Pb2SnSe2Te (space group Immm) by MACE-MPA-0 (machine-learned potential) => cell volume per atom 31.1 Å^3/atom
Ti2SnBa3O9 (space group Cmmm) by r2SCAN => cell volume per atom 13.2 Å^3/atom